Simulation summary

Formula & Case & Method & Remark & Vibrational frequency in the harmonic approximation [cm⁻¹] \\
\hline
hydroxylated m-HfO₂(1̄11) surface (OH coverage: 2.3 nm⁻² terminal, 2.3 nm⁻² bridging) & band of the symmetric Mo-F stretch of F bonded to Mo (one mode per cell) at the reacting site before the step O-MoF5* + H2O → O-MoF4(OH)* + HF (earlier: MoF6 binds at O-H and loses F as HF), 1.3 nm² cell & DFT-PBEsol & such values missed their lab check in r2SCAN+rVV10; other bonds also changed, which the equation doesn't show & 686 \\